DFT results

[HSE06@PBE] Ga3As2Sb (Cc), (010) surface, 10.7 Å film: computed band gap = 1.37 eV
[PBEsol] FeCo₃Ni₄B₄ (iron cobalt nickel boride) (Amm2): computed band gap = 0.00 eV